Simulation summary

When *CH3C(O)CC(CH2)O → *CH3C(O)CC(CH)O + *H over Mo(110) is calculated with harmonic transition-state theory on optB88-vdW//rev-vdW-DF2 (remark: the same calculation in rev-vdW-DF2 missed its lab check on barriers), the log10 k_fwd (s⁻¹) at 200 °C is 3.6, the log10 k_fwd (s⁻¹) at 300 °C is 5.2, the log10 k_fwd (s⁻¹) at 400 °C is 6.3 and the log10 of the reverse rate constant in s⁻¹ at 300 °C, per site at unit coverages is 3.7.
When the reaction N2H4* → NH2NH* + H* on Rh(111) precovered with 4.0 Cl per nm² (1.01 nm² cell) is calculated with harmonic transition-state theory on r2SCAN+rVV10//rev-vdW-DF2 (remark: the same calculation in rev-vdW-DF2 missed its lab check on clean surfaces' barriers; the slab's lower magnetic state isn't used), the log10 k_fwd (s⁻¹) at 200 °C is 3.7, the log10 k_fwd (s⁻¹) at 300 °C is 5.4, the log10 k_fwd (s⁻¹) at 400 °C is 6.5 and the log10 of the reverse rate constant in s⁻¹ at 300 °C, per site at unit coverages is 4.7.
We ran harmonic transition-state theory on rev-vdW-DF2 on the reaction Ru(C2H5)Cp(CO)2* → Ru(cyclo[CCHCHCHCH])(C2H5)(CO)2* + H* on Ru(10-15) precovered with 8.9 NH per nm² (1.69 nm² cell) (remark: this method missed its lab check on clean surfaces' barriers; may be too fast, as any rise to the separated fragments isn't counted) and found that its log10 k_fwd (s⁻¹) at 200 °C is 3.8, its log10 k_fwd (s⁻¹) at 300 °C is 5.5, its log10 k_fwd (s⁻¹) at 400 °C is 6.8 and its log10(s_r) at 300 °C, with s_r the reactive sticking coefficient without blocking by the layer is -0.5.
When CHNH(a) → CH(a) + NH(a) at the Si-terminated MoSi2(112) surface, tetragonal polymorph is calculated with harmonic transition-state theory on rev-vdW-DF2 (remark: this method missed its lab check on barriers), the log10 k_fwd (s⁻¹) at 200 °C is 5.6, the log10 k_fwd (s⁻¹) at 300 °C is 6.9 and the log10 k_fwd (s⁻¹) at 400 °C is 7.8.
We ran harmonic transition-state theory on r2SCAN+rVV10//rev-vdW-DF2 on CH3O_ads → HCHO_ads + H_ads on silicon-terminated NbSi2(10-12) (remark: the same calculation in rev-vdW-DF2 missed its lab check on barriers) and found that its log10 k_fwd (s⁻¹) at 200 °C is -2.2, its log10 k_fwd (s⁻¹) at 300 °C is 0.3 and its log10 k_fwd (s⁻¹) at 400 °C is 2.1.
When SiClOC(CH3)(CHC(CH3)(O))(ads) → acac(ads) + SiCl(ads) on CoSi(100) (Co/Si-terminated) (acac: acetylacetonate) is calculated with harmonic transition-state theory on optB88-vdW//rev-vdW-DF2 (remark: the same calculation in rev-vdW-DF2 missed its lab check on barriers; the saddle has no imaginary mode on a rigid slab), the log10 k_fwd (s⁻¹) at 200 °C is 6.5, the log10 k_fwd (s⁻¹) at 300 °C is 7.7, the log10 k_fwd (s⁻¹) at 400 °C is 8.5 and the log10 of the reverse rate constant in s⁻¹ at 300 °C, per site at unit coverages is 9.8.
We ran harmonic transition-state theory on optB88-vdW//rev-vdW-DF2 on the reaction AlH3Br* + ScBr2* → AlH2Br* + ScHBr2* on Al/Sc-terminated Al3Sc(111) (remark: the same calculation in rev-vdW-DF2 missed its lab check on barriers; a lower minimum lies just before the saddle; further bonds break past the saddle) and found that its log₁₀(k_1/s⁻¹), forward step, per site with θ = 1 for each adsorbed reactant, T = 200 °C is 13.0, its log₁₀(k_1/s⁻¹), forward step, per site with θ = 1 for each adsorbed reactant, T = 300 °C is 13.1 and its log₁₀(k_1/s⁻¹), forward step, per site with θ = 1 for each adsorbed reactant, T = 400 °C is 13.1.
When AlF3(a) → AlF2(a) + F(a) on RhAl(110)-Al/Rh is calculated with harmonic transition-state theory on r2SCAN+rVV10//rev-vdW-DF2 (remark: the same calculation in rev-vdW-DF2 missed its lab check on barriers), the log10 k_fwd (s⁻¹) at 200 °C is 5.8, the log10 k_fwd (s⁻¹) at 300 °C is 7.2, the log10 k_fwd (s⁻¹) at 400 °C is 8.1, the log10 of the reverse rate constant in s⁻¹ at 300 °C, per site at unit coverages is 11.4 and the reactive sticking coefficient at 300 °C (log10) is 0.0.
We ran harmonic transition-state theory on r2SCAN+rVV10//rev-vdW-DF2 on Ta(CH3O)(NH)* dissociation to Ta(CH3O)N* + H* over ε-TaN(10-11) with N termination (remark: the same calculation in rev-vdW-DF2 missed its lab check on barriers) and found that its log10 k_fwd (s⁻¹) at 200 °C is 5.8, its log10 k_fwd (s⁻¹) at 300 °C is 7.1, its log10 k_fwd (s⁻¹) at 400 °C is 8.0 and its log10 of the reverse rate constant in s⁻¹ at 300 °C, per site at unit coverages is -0.1.
We ran harmonic transition-state theory on RPBE//rev-vdW-DF2 on the reaction cyclo[C(CCH)CCHCHCH]* → cyclo[C(C)CCHCHCH]* + CH* on Al/Ni-terminated NiAl(110) and found that its log10 k_fwd (s⁻¹) at 200 °C is -5.2, its log10 k_fwd (s⁻¹) at 300 °C is -2.1, its log10 k_fwd (s⁻¹) at 400 °C is 0.1 and its log10 of the reverse rate constant in s⁻¹ at 300 °C, per site at unit coverages is 4.7.
We ran harmonic transition-state theory on optB88-vdW//rev-vdW-DF2 on Ir(cyclo-CCHCHCHCH)(C2H4)2* → Ir(C2H4)2* + cyclo-CCHCHCHCH* on Ir(211) (remark: the same calculation in rev-vdW-DF2 missed its lab check on barriers; the barrier may be too low, as DFT didn't follow the whole path) and found that its log10 k_fwd (s⁻¹) at 200 °C is 5.7, its log10 k_fwd (s⁻¹) at 300 °C is 6.8, its log10 k_fwd (s⁻¹) at 400 °C is 7.7 and its log10 of the reverse rate constant in s⁻¹ at 300 °C, per site at unit coverages is 7.5.
We ran harmonic transition-state theory on optB88-vdW//rev-vdW-DF2 on the reaction Al(EtCp)Cl* → Al(EtCp)* + Cl* on Al/Co-terminated CoAl(110) (remark: the same calculation in rev-vdW-DF2 missed its lab check on barriers; the barrier may be too low, as DFT didn't follow the whole path) and found that its log10 k_fwd (s⁻¹) at 200 °C is 2.6, its log10 k_fwd (s⁻¹) at 300 °C is 4.3, its log10 k_fwd (s⁻¹) at 400 °C is 5.5 and its log10 of the reverse rate constant in s⁻¹ at 300 °C, per site at unit coverages is 4.9.
When the reaction Mo(NH2)(CO)* → Mo(CO)* + NH2* on Mo/N-terminated β-Mo2N(001) is calculated with harmonic transition-state theory on RPBE//rev-vdW-DF2, the log10 k_fwd (s⁻¹) at 200 °C is 1.4, the log10 k_fwd (s⁻¹) at 300 °C is 3.5, the log10 k_fwd (s⁻¹) at 400 °C is 4.9 and the log10 of the reverse rate constant in s⁻¹ at 300 °C, per site at unit coverages is 10.2.
We ran harmonic transition-state theory on RPBE//rev-vdW-DF2 on Ti(CH3)Cl3(a) → Ti(CH2)Cl3(a) + H(a) on TiN(100)-N/Ti and found that its log10 k_fwd (s⁻¹) at 200 °C is -1.5, its log10 k_fwd (s⁻¹) at 300 °C is 0.9, its log10 k_fwd (s⁻¹) at 400 °C is 2.7, its log10 of the reverse rate constant in s⁻¹ at 300 °C, per site at unit coverages is 8.4 and its reactive sticking coefficient at 300 °C (log10) is -4.5.
When SiI2CH3_ads → SiICH3_ads + I_ads on silicon-terminated Mo3Si(110) is calculated with harmonic transition-state theory on RPBE//rev-vdW-DF2, the log10 k_fwd (s⁻¹) at 200 °C is 10.9, the log10 k_fwd (s⁻¹) at 300 °C is 11.2, the log10 k_fwd (s⁻¹) at 400 °C is 11.5 and the log10 of the reverse rate constant in s⁻¹ at 300 °C, per site at unit coverages is 10.5.
When the reaction SiH2F2* → SiHF2* + H* on Si-terminated CoSi2(111) is calculated with harmonic transition-state theory on RPBE//rev-vdW-DF2 (remark: the saddle is mainly another motion than the bond's breaking), the log10 k_fwd (s⁻¹) at 200 °C is 7.0, the log10 k_fwd (s⁻¹) at 300 °C is 7.8, the log10 k_fwd (s⁻¹) at 400 °C is 8.4, the log10 of the reverse rate constant in s⁻¹ at 300 °C, per site at unit coverages is 2.4 and the reactive sticking coefficient at 300 °C (log10) is -8.3.
We ran harmonic transition-state theory on rev-vdW-DF2 on *CH2C(CH2)OH → *CH2C(CH)OH + *H over Ni(111) (remark: this method missed its lab check on barriers) and found that its log10 k_fwd (s⁻¹) at 200 °C is 8.7, its log10 k_fwd (s⁻¹) at 300 °C is 9.5, its log10 k_fwd (s⁻¹) at 400 °C is 10.0 and its log10 of the reverse rate constant in s⁻¹ at 300 °C, per site at unit coverages is 8.0.